First-principles data

r2SCAN predicts that V_O near the a-SiO2/a-InGaZnO4 interface, model 2 (site in the amorphous InGaZnO4 film, 4.4 Å off interface 2, bonds to 1 gallium, 1 indium and 1 zinc) (remark: one site in one model; a metastable level in HSE06; the glass itself may hold the carrier; a nearby site is lower; a lower state of another sort isn't counted; the same calculation in HSE06 missed its lab check) has a Fermi level above the amorphous InGaZnO4 VBM at which charge states +1 and 0 have equal formation energy of 1.46 eV.